Pr2NCl [P63/mmc]; r2SCAN; energy of the first peak relative to the first inflection point 0.5 eV
LaPtSi2 [Cmcm], (111) face; r2SCAN; work function Φ 3.97 eV
NbSb3O7 [P-1]; a fit to the RPA's screening (on r2SCAN's bands); inverse screening length 1.29 Å⁻¹
chalcopyrite CdSiAs2; mBJ; calculated TB-mBJ direct–fundamental bandgap difference ΔE_g 0.00 eV
langasite-type Ba3Ga3NbSi2O14, (10-10) face; r2SCAN; E_vac − E_VBM 5.65 eV
Zr3Te4S2 [C2/m]; rev-vdW-DF2; calculated band gap E_g 0.00 eV
SmMn6Sn6 [P6/mmm], (21-30) surface; r2SCAN; surface energy 0.96 J/m²
ZnSnF6 [R-3]; r2SCAN; electronic dielectric permittivity ε_el (r2SCAN meta-GGA) 2.26
Sr5Ta2O10 [Cmc21]; r2SCANh; ε_∞ 3.47; lowest optical phonon frequency at Γ -104 cm-1; highest optical phonon frequency for q → 0 including the nonanalytic term 827 cm-1
TaNb3 [Fm-3m]; r2SCAN; net spin moment 0.00 μB/atom
sulvanite Cu3NbSe4 [P-43m]; HSEsol, of the electrons alone, at long wavelengths; birefringence 0.000; index of refraction (n) 2.498
Pd3B [Pnma]; r2SCAN; bulk modulus B_0 192 GPa